{"formula": "wollastonite-1A (calcium metasilicate)", "xc": "HSE06 hybrid DFT", "calculated E_g^dir [eV]": 6.83}
{"formula": "MgMn2O(PO4)2", "sg": "Pnma", "xc": "r²SCAN+U", "calculated E_g^dir [eV]": 1.27}